DFT results

compound & symmetry & case & method & electron affinity χ [eV] & experiment \\
\hline
boron nitride (BN) & Fmm2, no. 42 & 2D form, 1 layer & GGA-PBE & 1.15 & BN (cubic, F-43m): electron affinity = -0.3 eV \\